Computed values

Q: What does r2SCAN, harmonic give for Sc2GaAl5 (P4/mmm) (element: Ga)?
A: The square root of the one-axis MSD of gallium atoms at 298 K calculated with the r²SCAN functional is 0.082 Å.

Q: What does Boltzmann equation in r2SCAN+U give for CuBeO2 (P42/mmc) (temperature: 300, grain: 20) (remark: without scattering by spins)?
A: The κl,avg (300 K, phonon BTE, r2SCAN+U) is 71.10 W/m·K, the r2SCAN+U BTE phonon thermal conductivity κph in the direction of poorest heat conduction at 300 K is 44.62 W/m·K, the lattice thermal conductivity anisotropy κ_max/κ_min at 300 K (r2SCAN+U, BTE) is 1.89 and the average κ_lat (r2SCAN+U, 300 K, grain size 20 nm) is 18.9 W/m·K.

Q: What does r2SCAN+rVV10 give for HgTe7 (P3121)?
A: The V/N is 33.5 Å3/atom.

Q: What does r2SCAN+rVV10 give for Zr2TiS3Cl3 (P2/c)?
A: The calculated smallest valence-to-conduction band separation at the same k-point is 0.23 eV.

Task: estimate the r²SCAN result for Li5Ag4Sb3 (11-20) (P3m1).
Answer: surface energy per unit area 0.50 J m⁻²

Task: estimate the r2SCAN with independent particles and HSE06's gap, at 589 nm result for YSiBrF4 (P21/m).
Answer: birefringence Δn at 589 nm for a photon energy below the direct gap 0.408 and n at 589 nm (for ħω < direct Eg) 1.70

Task: estimate the r2SCAN+rVV10 result for Ni2Zr3S6 (P31m).
Answer: calculated density 4.84 g/cm3, ΔE vs. competing phases -4 meV per atom and cohesion energy 5.72 eV atom⁻¹

Task: estimate the r²SCAN result for Ba2PtO3 (Immm).
Answer: modulus of rigidity (G) 50 GPa and Young's modulus of elasticity 128 GPa